DFT results

Ag at the symmetric (101̄3)[12̄10] tilt GB in Ru (hcp), solute concentration per unit boundary area: 1.5 nm⁻² / r2SCAN meta-GGA (remark: this method missed its lab check) / ΔE_seg of the lowest-energy segregation site vs. the most stable bulk Ru site (negative = favourable) -0.74 eV